Calculated properties

r2SCAN meta-GGA run on Pd2AgSn (P4/mmm) (remark: doubtful: it relaxed to a cell whose proportions differ from the given one's by over 8%) finished: formation energy per atom = -0.33 eV/atom
EAM (force field) run on CoNi3Cu2 (P3m1) finished: mean atomic volume = 11.2 Å3/atom